Simulation summary

Crystal; Space group; Theory; Remark; Energy relative to the P4/mmm ordering [meV per atom]
MgHgTe2; R-3m; DFT-LDA; doubtful: it includes the strain energy of another functional's geometry; 63.52
ScGaN2; R-3m; DFT (PBE); doubtful: it includes the strain energy of another functional's geometry; -47.91